1. KIrS2 in R-3m, no. 166, neutral interstitial sulfur, relative to the pure elements, supercell of 28 atoms: HSE06 (remark: doubtful: it includes the strain energy of another functional's geometry) formation energy 2.0 eV
2. NbSi7N8O4 in P1, no. 1, pair arrangement: intermediate: HSE06 calculated largest eigenvalue gap in the neighborhood of the Fermi level 2.508 eV, calculated electronic gap between occupied and empty levels 2.054 eV, total spin magnetic moment of the cell 2 μB, maximum local spin moment 0.486 μB, pairwise interaction energy ΔE_int (positive = repulsive) -0.359 eV
3. In3Ga2Al3P8 in Pm, neutral P vacancy (site 4 of 8), 32-atom cell, from the pure elements: r²SCAN (remark: doubtful) formation energy 2.8 eV
4. CaLa2Ru in C2/m, no. 12: rev-vdW-DF2 mean density of states in a window of roughly ±0.4 eV centred on E_F 0.835 states/eV per atom
5. MnHgC4N4Se4 in I-4, no. 82, gallium incorporated on the carbon sublattice, 1 out of 8: HSE06 (remark: doubtful) calculated largest eigenvalue gap in the neighborhood of the Fermi level 1.589 eV
6. Mg8Ag2In in Imm2, no. 44, (010) facet, 7.1 Å thick: v2-sregTM vacuum work function 3.7 eV
7. Y3Ga2SnGe in Cm, no. 8: BEEF-vdW volume 24 Å^3/atom
8. Al8AsSb7 in P3m1, Cd substituting for Al (site 6 of 8), 1 in 32: r²SCAN (remark: doubtful: the moment doesn't fit the electron count, so bands are partly filled on this k-mesh) total spin magnetic moment of the cell 0.555 μB, maximum local spin moment 0.076 μB